1. AgLuFr₂Br₆ (Fm3̄m), uniaxially strained by -0.75% along [110]: r2SCAN+D3(BJ)-ATM energy relative to the unstrained cell 0.178 meV/atom, uniaxial stress, positive in tension -0.222 GPa
2. Al₃InN₄ (Pm), -2% isotropic strain within the (010) plane: HSE06 hybrid DFT calculated band gap 3.68 eV
3. GdBr₂I (Cmcm): DD-r2SCANH calculated band gap 3.67 eV
4. Zn₂OS (I4̄2d): DFT (PBEsol) (remark: doubtful) static permittivity 10.5
5. In3GaAs2NSb (Cm): r2SCAN meta-GGA density of states within about 0.4 eV of the Fermi level 0.174 states/eV per atom
6. Ni₂LaPO (Cmcm): HISS+SOC volume 13.5 Å³/atom
7. MgRb₂CsCl₅ (Immm): DFT (PBEsol) bulk modulus 20 GPa
8. Pd₂NiNa₂ (C2/m): DFT (PBEsol) lattice constant a 6.584 Å, lattice constant b 9.045 Å, lattice constant c 4.068 Å, density 5.535 g/cm³, mean distance to the nearest neighbour 2.642 Å, mean distance from Pd to its 4 nearest neighbours 2.507 Å